formula	space group	system	functional	remark	surface energy γ [J/m2]
Ta3Ga2N	P4132	(001) surface, 7.0 Å film	r2SCAN+rVV10	-	2.65
TiNbAl6	C2/m	(010) surface, 9.5 Å film	r2SCAN	-	2.08
AuZn5	P21/m	(010) surface, 8.0 Å film	PET-MAD-S 1.6 (machine-learned potential)	doubtful	0.91
L21 AlCu2Mn	-	(110) facet, d_slab = 6.2 Å	PBEsol	-	1.78
Y6Ga2Al	P-62m	(10-10) surface, 20.2 Å film	r2SCAN	-	1.00
ordered InTe0.5S0.5	Pmn21, orthorhombic	(110) facet, d_slab = 15.6 Å	PBEsol	-	0.23
BiSrO2Br	P21/m, monoclinic	(010) facet, d_slab = 6.4 Å	PBEsol	doubtful: the cell's symmetry or starting geometry may have kept it from a lower structure	0.52
Zn5Pd6Fe	C2/m, monoclinic	(100) facet, d_slab = 6.5 Å	PBEsol+SOC	doubtful: it includes the strain energy of another functional's geometry	1.43
TaGaO4	Pbcn, orthorhombic	(010) facet, d_slab = 11.6 Å	r2SCAN	-	1.24
Ce2N2Se	P-3m1, trigonal	(11-20) facet, d_slab = 3.9 Å	PET-OMat-S+D3(BJ) (machine-learned potential)	-	1.14
PdNa2H4	I4/mmm, tetragonal	(101) facet, d_slab = 12.3 Å	HISS	doubtful: it includes the strain energy of another functional's geometry	0.19
Ca3N2	P-3m1, trigonal	(11-20) facet, d_slab = 11.5 Å	PET-MAD-S 1.6 (machine-learned potential)	-	1.16